Crystal, Space group, System, Method, Remark, Result
alpha-Al2O3, -, "pair made of a La substitutional on Al and a C substitutional on O, charge 0, atom: O with 1 C at 1.71 Å and 4 Al at 1.83 to 2.20 Å, 1.7 Å from the defect", r2SCAN ΔSCF, such values missed their lab check, core-level O 1s binding-energy shift (relative to the perfect crystal) 0.33 eV; initial-state part of the O 1s shift (relative to the perfect crystal) 1.16 eV; final-state (screening) part of the O 1s shift (relative to the perfect crystal) -0.83 eV
a-Al2O3/a-InGaZn4O7 stack, -, O atom (bonded to 3 Al at 1.73 to 2.00 Å; 2.4 Å from the defect's centre; 2.1 Å into the amorphous Al2O3 from the interface) at Zn on Al's site (charge -1; 0.2 Å into the amorphous InGaZn4O7 from the interface) in a stack, r2SCAN ΔSCF on HSE06 geometries, atoms' shifts narrowly missed their lab check; one small model of the interface, core-level O 1s binding-energy shift (relative to the same atom without the defect) -0.73 eV
adsorbate-free Co(0001), -, "O atom (in Cl3OW; bonded to W, and to Co of the surface) of reacted WOCl4 (split into Cl3OW (on Co) and Cl (on Co)), coverage = 1.19/nm2", r2SCAN ΔSCF on r2SCAN+rVV10 geometries, not checked against measurements; other products may be lower, "core-level O 1s binding-energy shift (relative to O bonded to W in gaseous WOCl4, after adding the adsorbate-free surface's work function) -3.66 eV; initial-state part of the O 1s shift (relative to O bonded to W in gaseous WOCl4, after adding the adsorbate-free surface's work function) -0.96 eV; final-state (screening) part of the O 1s shift (relative to O bonded to W in gaseous WOCl4, after adding the adsorbate-free surface's work function) -2.70 eV"
amorphous In-Ga-Zn oxide (In:Ga:Zn = 10:1:1), -, "O atom (neighbours Ga at 1.85 Å (which has 4 O), Zn at 2.07 Å (5 O), In at 2.12 Å (4 O); 3.01 Å from the defect) at an O vacancy (charge 0; the missing O was bonded to 3 In and 1 Ga; nearest metals Ga at 1.7 Å, In at 1.9 Å, In at 2.4 Å, In at 2.9 Å and In at 3.5 Å)", HSE06 ΔSCF on r2SCAN geometries, not checked against measurements; a learned potential made the glass, core-level O 1s binding-energy shift (relative to its element's mean in the defect-free film) 0.45 eV
cubic Y2O3, Ia-3, "Si on Y's site next to Zr on Y's site, charge 0, on the Y site with 6 O at 2.25 to 2.33 Å, atom: O with 1 Zr at 2.06 Å and 2 Y at 2.18 to 2.20 Å, 2.1 Å from the defect", HSE06 ΔSCF on r2SCAN geometries, such values missed their lab check, core-level O 1s binding-energy shift (relative to the perfect crystal) -0.36 eV
amorphous In-Ga-O with In:Ga = 2:1, -, "O atom (neighbours Ga at 1.83 Å (which has 4 O), Ga at 1.95 Å (5 O), In at 2.08 Å (6 O); 2.68 Å from the defect) at an O vacancy holding two H (charge 0; as two H on metals; the missing O was bonded to 1 In and 2 Ga; nearest metals Ga at 1.9 Å, Ga at 2.0 Å, In at 2.5 Å, In at 3.1 Å and In at 3.3 Å)", r2SCAN ΔSCF, not checked against measurements; a learned potential made the glass, core-level O 1s binding-energy shift (relative to its element's mean in the defect-free film) 0.03 eV
amorphous In-Zn-O with In:Zn = 1:5, -, "O atom (neighbours Zn at 1.94 Å (which has 4 O), Zn at 1.95 Å (3 O), Zn at 2.02 Å (4 O), Zn at 2.11 Å (4 O); 3.54 Å from the defect) at an O vacancy holding one H (charge -1; as H on metal; the missing O was bonded to 1 In and 3 Zn; nearest metals Zn at 1.9 Å, Zn at 2.0 Å, Zn at 2.1 Å, In at 2.6 Å and Zn at 3.1 Å)", HSE06 ΔSCF on r2SCAN geometries, "not checked against measurements; a learned potential made the glass; metals trap two of the electrons, and in HSE06 such forms are almost never as stable as charge +1; without the cell's charged background, about 0.2 eV higher per unit of positive charge", core-level O 1s binding-energy shift (relative to its element's mean in the defect-free film) -0.31 eV
a-HfO2/a-In3GaZn2O8 stack, -, O atom (bonded to 3 In at 2.16 to 2.39 Å and 1 Hf at 2.19 Å; 4.6 Å from the defect's centre; 1.1 Å into the amorphous In3GaZn2O8 from the interface) at an O vacancy (charge 0; 0.5 Å into the amorphous In3GaZn2O8 from the interface) in a stack, HSE06 ΔSCF, atoms' shifts narrowly missed their lab check; one small model of the interface, core-level O 1s binding-energy shift (relative to the same atom without the defect) 0.08 eV